First-principles data

Crystal, Space group, System, Functional, Total energy per atom referenced to zero strain [meV per atom], τ [GPa]
anatase TiO2, "I41/amd, #141", +3% [001]/[100] shear strain, r2SCAN+D3(BJ)-ATM, 1.597, 1.508